Computed values

Calculations on cobalt at the bismuth position (Co_Bi) in rhombohedral Bi2Se3 (1 in every 14 substituted) with HISS yield a computed maximum bandgap in the neighbourhood of the Fermi energy of 1.281 eV and a computed HOMO-LUMO energy gap ΔEHL of 1.281 eV. In experiments on undoped Bi2Se3 (tetradymite, R-3m), the band gap is 0.27 eV (298 K).
Calculations on a LaYFe2CGe2(010) slab (No. 8) (6.0 Å slab) with HSEsol yield a magnetic moment of 0.66 μ_B/atom.
Calculations on chromium at the germanium position (Cr_Ge) in Ga2GeO5 (No. 58) (1 in every 4 substituted) with HSE06 (remark: doubtful: it includes the strain energy of another functional's geometry) yield an energy of substitution of 0.01 eV.
With HSEsol, we obtain for Sc2NiAl4Ge2 (No. 139) a N(E) within ~0.2 eV of EF of 0.278 states/eV per atom.
Calculations on ordered K2AgAuSe0.5S1.5 (No. 44) with r2SCAN yield an average nearest-neighbor distance around Se (CN = 3) of 2.615 Å.
Calculations on chromium at the silver position (Cr_Ag) (site 1 of 2) in Ag3PS4 (No. 31) (1 in every 12 substituted) with r2SCAN yield a total spin magnetic moment of the cell of 5 Bohr magnetons and a largest atomic spin magnetic moment of 3.891 Bohr magnetons.
Calculations on Ti5NbCo6 (No. 12) with r2SCAN yield a unit-cell parameter a of 7.681 Å, a lattice parameter b of 11.73 Å and a lattice constant c of 4.049 Å.
Calculations on a neutral Ti vacancy (site 1 of 3) in Ti5Co6Cu (C2/m) (24-atom cell) with r2SCAN yield an average nearest-neighbor outward relaxation at the defect site of 0.021 Å and a maximum change in position of a host atom of 0.174 Å.
Calculations on IrPtNi3Al5 (P4mm) with PBEsol yield a lowest zone-center optical phonon frequency (negative if imaginary) of 63.41 cm^-1.
Calculations on a L21 TiNi2Ga(110) slab (8.2 Å slab) with PBEsol yield a surface energy σ of 1.95 J m⁻².
With r2SCAN, we obtain for platinum at the copper position (Pt_Cu) in Sc2CuSi3 (No. 69) (1 in every 6 substituted) an energy of substitution of -1.46 eV.
Calculations on the (100) surface of MoNi5 (Cmmm) (5.3 Å film) with vdW-DF-C09 yield a N(E) within ~0.2 eV of EF of 1.369 states/eV per atom.
Calculations on an Y2ZnSn(001) slab (No. 11) (7.9 Å slab) with r2SCAN yield a computed E_gap of 0.00 eV.
With HISS, we obtain for the (100) surface of Mg2Cd3S3Se2 (Imm2) (8.3 Å film) an electron affinity of 3.62 eV.
With LDA, we obtain for a VPdAu(110) slab (No. 107) (9.7 Å slab) a N(E) within ~0.2 eV of EF of 0.998 states/eV per atom.
Calculations on hydrogen at the oxygen position (H_O) (site 2 of 2) in a sheet of MoO2Cl2 (1 in every 8 substituted) with PBEsol yield an E_vac − E_VBM of 5.76 eV.